First-principles data

## bare Mo(110) versus AlN(0001), with NH2 on three in four of the top Al atoms and NH3 on the rest, initial uptake of bis(acetylacetonato)dioxomolybdenum with no inhibitor, precursor at 10 Pa
transition-state theory on r2SCAN+rVV10 (no better than guessing on published processes) results
remark: this method missed its lab check on sticking probabilities; first steps on ideal surfaces, not a film's selectivity; the limits are for a further step that takes 1 s or no time; this approach missed its lab check on selectivity; uptake on AlN may be too high; uptake on Mo(110) may be too high
lower limit of log10 of the uptake-rate ratio Mo(110)/AlN at 150 °C: 11.6
lower limit of log10 of the uptake-rate ratio Mo(110)/AlN at 250 °C: 10.9
lower limit of log10 of the uptake-rate ratio Mo(110)/AlN at 350 °C: 10.4
upper bound on log10 of the uptake-rate ratio, Mo(110) to AlN, at 150 °C: 14.3
upper bound on log10 of the uptake-rate ratio, Mo(110) to AlN, at 250 °C: 15.6
upper bound on log10 of the uptake-rate ratio, Mo(110) to AlN, at 350 °C: 14.7